Simulation summary

hydroxylated α-cristobalite SiO2(101) (single silanols, 4.9 OH/nm²), Sb atom (in C6H18ClSb2Si2; bonded to 2 Si and Sb) of the adsorbed product of the step O-SbCl2* + Sb(SiMe3)3 → O-SbCl(Sb(SiMe3)2)* + SiMe3Cl (earlier: SbCl3 binds at O-H and loses Cl as HCl), coverage 0.61 per nm² by r2SCAN+rVV10 (remark: the product may have lower forms) -> length of the shortest antimony–silicon bond 2.58 Å, d_max(Sb–Si) 2.59 Å, d(Sb–Sb) 2.84 Å, height relative to the topmost heavy atom of the surface before adsorption 2.1 Å